compound & case & functional & remark & result \\
\hline
(0001) surface of β-Si3N4 terminated by NH2 (6.0 nm⁻²) and NH (6.0 nm⁻²) & etch step (*N)2(*NH)Si(SH) + H2O(g) → (*N)2Si(OH)(SH)···*NH2 (H2O adding across the Si-N back bond (to *NH)), 1.50 nm² cell & rev-vdW-DF2//r2SCAN+rVV10 & r2SCAN+rVV10 missed its lab check on barriers & activation barrier (from the adsorbed state) 1.75 eV; transition-state energy (relative to the separated reactants) 1.36 eV; reverse barrier 0.65 eV \\
thermal ALD of Ru on Ru(0001) from RuF5, then HCHO & doses: 10 Pa for 2 s then 100 Pa for 10 s, with 5 s purges & a mean-field microkinetic model on rev-vdW-DF2 (worse than guessing on published processes) & this model missed its lab check; the film may be impure; by-products leave only because the model's crowding weakens their binding; the window has gaps & highest temperature of the ALD window (scanned from 50 to 400 °C) 375 °C \\
Mg-substituted Si site in an a-SiO2 stack with Mo(110) electrodes on both sides and 1.8 more O per square nanometre & 3.2 Å from the electrode's outer plane at interface 1, in the amorphous SiO2, at a site bonded to 4 O, 8.9×10¹³ per cm² & DFT (r2SCAN) & one site in one model; includes another atom's leaving its site; includes a wider rearrangement of the stack; not checked against measurements & formation energy at the electrode's Fermi level (against hcp Mg and Si) -2.25 eV \\
amorphous SiO2 with 4.1 Si-CH3 groups/nm² & reaction Hf(MeCp)2Me(OMe) → Hf(MeCp)2(OMe)* + Me* (opening one of the surface's Si-O bonds; Hf(MeCp)2Me(OMe) = methoxo(methyl)bis(methylcyclopentadienyl)hafnium), 1.45 nm² cell & HSE06-D3(BJ)//r2SCAN+rVV10 & r2SCAN+rVV10 missed its lab check on barriers; a lower path may exist; may include the release of crowding strain; one patch of a glass that a learned potential made; the slab may have a lower form & activation barrier (from the adsorbed state) 2.10 eV; transition-state energy (relative to the separated reactants) 1.23 eV \\